MgIn2Se4 (P-42m)
functional: r2SCAN
mean atomic volume: 29 A^3/atom